Crystal, Space group, Functional, Resistivity times mean free path along worst axis [×10⁻¹⁶ Ω m²]
Ti6Si2S, P-62m, r²SCAN, 29.8